First-principles data

When anatase TiO2 co-doped with 2 In and 1 W on Ti sites per 16 formula units (lowest-energy configuration found, relaxed to zero stress, space group C2, parent anatase axes with a ≤ b, single domain at 0 K and constant strain) is calculated with r2SCAN+rVV10 with PBEsol's Born charges and ε∞ (remark: this method missed its lab check; the cell is polar, so this may be a frozen ferroelectric's response), the orientationally averaged static dielectric constant is 44.6, the total (electronic + ionic) dielectric constant along a is 54.8, the ε_b(0) is 54.8 and the static k value in the c direction is 24.1.

We ran DFT (PBEsol) on one Ti atom adsorbed on the Cu(100) slab with an applied equibiaxial tensile strain of 3% (remark: not checked against measurements) and found that its hopping barrier along the easiest diffusion direction is 0.575 eV and its activation barrier for atomic exchange between the adatom and the surface layer is 0.396 eV.